Computed values

[rev-vdW-DF2] α-cristobalite SiO2(101) surface with 4.9 single silanol groups per nm², band of the Hf-O stretch of OH bonded to Hf (mixed with the bend of OH bonded to Hf; the 3rd highest in wavenumber of 3 such; 2 modes per cell) at the reacting site before the step Hf-O-H* + InMe3 → Hf-O-InMe2* + CH4 (earlier: HfCl4 binds at O-H and loses Cl as HCl, then H2O replaces the grafted group's Cl with OH, releasing HCl (three times)), simulation cell of 1.6 nm² (remark: not checked against measurements): infrared intensity (per cell, field normal to the surface) = 6.2 km/mol